First-principles data

[B3LYP-D4/C-PCM] the second transition state in the aqueous cleavage of the Ga-O bond of GaCl2(H2O)-OGa(OH)2(H2O) (a cluster model of Ga2O3) by HCl, 3 further explicit waters, etchant at 1 mol/L, its parts already together, a path on which the metal first binds the new group; at this point: Ga-O breaks: Ga-O distance (bond to the leaving group) = 2.782 Å, magnitude of the imaginary frequency = 67 cm-1
[ωB97X-D3(BJ)] homogeneous gas-phase protolytic reaction between Ga(C₂H₅)₂(OH) and H₂O producing Ga(C₂H₅)(OH)₂ and C₂H₆: Ga-O distance (new bond in the first product) = 1.80 Å, Ga-O Mayer bond order (new bond in the first product) = 1.10, Hirshfeld charge on the Ga in the first product = 0.60 e, H-C distance (new bond in the second product) = 1.10 Å, H-C Mayer bond order (new bond in the second product) = 0.98
[B3LYP-D4/C-PCM] the second transition state in the aqueous cleavage of the Ga-O bond of Ga(OH)2(H2O)-OSi(OH)3 (a cluster model of a silicate of Ga) by F⁻, 3 further explicit waters, etchant at 1 mol/L, a path on which the metal first binds the new group; at this point: Ga-O breaks and 2 H transfers: Ga-O distance (bond to the leaving group) = 2.147 Å, magnitude of the imaginary frequency = 1051 cm-1